crystal, symmetry, system, method, remark, substitutional energy [eV]
tetragonal CdSiSb₂, #122, "vanadium substitutional on silicon, substituted fraction x = 1/8", PBEsol, doubtful, 1.16
layered hexagonal MgMoN₂, -, "iron substitutional on molybdenum, substituted fraction x = 1/8", r2SCAN, -, 3.89
CaC2-III, C2/m, "Ge substituting for C (4-fold site), 1 in 48", MACE-MPA-0 (machine-learned potential), -, 2.50
monoclinic Mg₃Nb₂O₈, #12, "sulfur substitutional on oxygen (next to 1 Nb), substituted fraction x = 1/16", r2SCAN, -, 3.62
InGa7P5As3, Pm, "C substituting for P (site 1 of 5), 1 in 10", r2SCAN, -, 3.11
rhombohedral SnGe₃Si₁₀, #160, "indium substitutional on silicon (site 7 of 10), substituted fraction x = 1/30", PBEsol, -, 0.92
chalcopyrite CdSiAs2, I-42d, "Bi substituting for Cd, 1 in 8", r2SCAN, -, 2.33
Zr₂NbSe₆, -, "tellurium substitutional on selenium (next to 1 Nb and 2 Zr) in a sheet, substituted fraction x = 1/18", MS0, doubtful: it includes the strain energy of another functional's geometry, 0.75
monoclinic MgSc₂TaN₄, #10, "tungsten substitutional on tantalum, substituted fraction x = 1/4", HSE06, -, 2.36
monoclinic LiScI₄, #12, "tellurium substitutional on iodine (next to 1 Li and 2 Sc), substituted fraction x = 1/24", TM, doubtful: it includes the strain energy of another functional's geometry, 1.87
niobium gallium carbide MAX phase, -, "germanium substitutional on gallium, substituted fraction x = 1/8", r2SCAN+SOC, -, 0.13
monoclinic NbW₃Se₆Te₂, #6, "tantalum substitutional on tungsten (site 1 of 3), substituted fraction x = 1/6", PET-OMat-S (machine-learned potential), doubtful: it includes the strain energy of another functional's geometry, -0.99